When barium bismuth oxide (Ba5Bi2O2) (#12) is calculated with GGA-PBEsol, the formation energy from the elements is -1.69 eV/atom. We ran BEEF-vdW on a neutral Ir interstitial in Ba2Ir3AgSn4 (P-4m2) (30-atom cell) and found that its D(E) averaged from about 0.4 eV below to about 0.4 eV above E_F is 0.636 states/eV per atom. We ran optB88-vdW on the (10-10) surface of BaSn2Te3 (P-3m1) (15.9 Å film) (remark: doubtful: it includes the strain energy of another functional's geometry) and found that its surface energy is 0.46 J/m2. We ran BEEF-vdW on titanium tin tantalum sulfide (TiSnTaS6) (#8) (remark: doubtful: it includes the strain energy of another functional's geometry) and found that its formation energy from the elements is -0.91 eV/atom.